Calculated properties

ZrCuGa (P$\bar{6}$m2, No. 187) | GGA-PBEsol | volume per atom 16.1 Å³/atom
Zn4CuAg3 (R-3m) | optPBE-vdW | volume per atom 15.9 Å³/atom
ordered GaSe$_{0.75}$S$_{0.25}$ (Pmn2$_{1}$, No. 31), V$_\text{S}^{0}$ defect, 32-atom simulation cell, with respect to the elemental phases | rVV10 | E$_{form}$ 2.99 eV
beta-arsenic telluride (R$\bar{3}$m, No. 166), Ca$_\text{Te}$ defect (6-fold site), 1 out of 21 | r2SCAN+D3(BJ) | mean distance between the dopant and its 6 nearest neighbours 3.132 Å | ΔV/V (per-atom volumes) 3.671 %
MgNi$_{2}$Te$_{3}$ (P6$_{3}$22, No. 182) | HISS | volume per atom 20.4 Å³/atom
YScCSe (R3m, No. 160), (11$\bar{2}$0) facet, film 7.1 angstroms in thickness | EV93 | E$_{vac}$ − E$_{CBM}$ 2.37 eV
Cu3Au-type NbIr$_{3}$, (311) facet, film 7.0 angstroms in thickness | r²SCAN | surface energy σ 3.43 J m-2
MnCoNi$_{2}$ (P4/mmm, No. 123), Fe$_\text{Co}$ defect, with 25% iron | vdW-DF2 | mean density of states in a window of roughly ±0.4 eV centred on E$_{F}$ 1.302 states/eV per atom | spin polarization ratio near the Fermi energy 18.74 % | total magnetic moment per cell 18.57 μB | largest local spin magnetic moment μ$_{spin}$ 2.519 μB
K2NiF4-type dicalcium silicate (I4/mmm, No. 139), (100) facet, film 3.6 angstroms in thickness | HSEsol | E$_{vac}$ − E$_{CBM}$ 1.15 eV
Cu$_{4}$CrSe$_{4}$ (I$\bar{4}$2m, No. 121), Mo$_\text{Cr}$ defect, 1 out of 4 | r²SCAN | mean density of states in a window of roughly ±0.4 eV centred on E$_{F}$ 0.370 states/eV per atom | spin polarization ratio near the Fermi energy 81.54 % | total magnetic moment per cell 7.998 μB | largest local spin magnetic moment μ$_{spin}$ 3.177 μB
Co2Si (Pnma), (110) surface, 5.8 Å film | r²SCAN | surface energy σ 2.25 J m-2
Hf$_{3}$Zr$_{2}$S$_{9}$Te, 2D slab | HLE17 (remark: doubtful) | E$_{vac}$ − E$_{CBM}$ 6.37 eV
BeCu2GeS4 (C2) | r²SCAN | directionally averaged hole effective mass (harmonic mean) 0.540 m_0 | median optical transition energy 5.460 eV
ordered GaTe0.25Se0.25S0.5, S_Se⁰ in a sheet, 32-atom cell | GGA-PBEsol (remark: doubtful) | E$_{vac}$ − E$_{CBM}$ 4.11 eV
TiGeO$_{4}$ (Cmmm, No. 65), H$_\text{i}^{0}$ defect, 24-atom host supercell | GGA-PBEsol (remark: doubtful) | total magnetic moment per cell 0.114 μB | largest local spin magnetic moment μ$_{spin}$ 0.027 μB
Pt$_{2}$Te$_{3}$ (R$\bar{3}$c, No. 167), V$_\text{Te}^{0}$ defect, 30-atom host supercell | BEEF-vdW | mean density of states in a window of roughly ±0.4 eV centred on E$_{F}$ 0.507 states/eV per atom
Zr$_{4}$Ti$_{3}$N$_{7}$ (P$\bar{1}$, No. 2), V$_\text{Ti}^{0}$ defect (site 2 of 2), 28-atom simulation cell, with respect to the elemental phases | PET-OMAD-S (machine-learned potential) | E$_{form}$ 3.66 eV
MoRuIrO6 (P3m1) | GGA-PBEsol (remark: without LO-TO splitting) | highest Γ-point phonon frequency 601 1/cm
SrMgAlSi$_{3}$ (P3m1, No. 156) | HSE | calculated band-gap energy 0.00 eV
epsilon-indium monoselenide, Sn$_\text{Se}$ defect (site 1 of 2), 1 out of 16 | optB88-vdW (remark: doubtful: the moment doesn't fit the electron count, so bands are partly filled on this k-mesh) | total magnetic moment per cell 1.74 μB | largest local spin magnetic moment μ$_{spin}$ 0.353 μB
Si$_{5}$C$_{3}$ (P3m1, No. 156), V$_\text{Si}^{0}$ defect (site 3 of 5), 32-atom host supercell | SCAN | mean density of states in a window of roughly ±0.4 eV centred on E$_{F}$ 0.100 states/eV per atom
niobium disulfide (NbS$_{2}$), Bi$_\text{Nb}$ defect in a sheet, 1 out of 12 | GGA-PBEsol | mean density of states in a window of roughly ±0.4 eV centred on E$_{F}$ 0.395 states/eV per atom
Ni$_{6}$CuIn$_{5}$ (P$\bar{6}$m2, No. 187), Co$_\text{Ni}$ defect, 1 out of 18 | HSE | mean density of states in a window of roughly ±0.4 eV centred on E$_{F}$ 0.339 states/eV per atom
Ga4NAs2Sb (I-4), O substituting for N, 1 in 4 | HSE (remark: doubtful: it includes the strain energy of another functional's geometry) | energy of substitution -1.40 eV
ordered Mg$_{0.8}$Zn$_{0.2}$In (P$\bar{1}$, No. 2), (100) facet, film 10.1 angstroms in thickness | rev-vdW-DF2 (remark: doubtful: it includes the strain energy of another functional's geometry) | surface energy σ 0.60 J m-2
vanadium dioxide (VO$_{2}$) (I4/m, No. 87), (101) facet, film 8.1 angstroms in thickness | HSE (remark: doubtful) | E$_{vac}$ − E$_{CBM}$ 5.06 eV
NaH$_{3}$PNO$_{3}$ (P6$_{3}$, No. 173) | HISS | calculated widest gap in the density of states around E$_{F}$ 8.100 eV | calculated gap between the highest occupied and lowest unoccupied levels 8.100 eV
In$_{3}$AlP$_{2}$As$_{2}$ (C2, No. 5), V$_\text{As}^{0}$ defect, 32-atom simulation cell, with respect to the elemental phases | HSE (remark: doubtful: it includes the strain energy of another functional's geometry) | E$_{form}$ 3.23 eV
Rb$_{19}$BaCu$_{4}$Sb$_{8}$ (Cm, No. 8) | HSE (remark: doubtful: the moment doesn't fit the electron count, so bands are partly filled on this k-mesh) | calculated widest gap in the density of states around E$_{F}$ 1.175 eV | calculated gap between the highest occupied and lowest unoccupied levels 0.000 eV | largest local spin magnetic moment μ$_{spin}$ 0.117 μB
Zr$_{2}$PdH$_{2}$ (I4/mmm, No. 139), (100) facet, film 9.5 angstroms in thickness | HSE12s+SOC (remark: doubtful: it includes the strain energy of another functional's geometry) | surface energy σ 1.80 J m-2
Mg2Cd3Se3Te2 (Cm), neutral Cd-on-Te antisite (next to 1 Cd and 3 Mg), 30-atom cell, from the pure elements | vdW-DF-C09 (remark: doubtful: it includes the strain energy of another functional's geometry) | E$_{form}$ 4.02 eV
germanium dioxide (GeO$_{2}$) (Pnma, No. 62), Ga$_\text{Ge}$ defect, 1 out of 8 | vdW-DF2 (remark: doubtful: it includes the strain energy of another functional's geometry) | energy of substitution 0.74 eV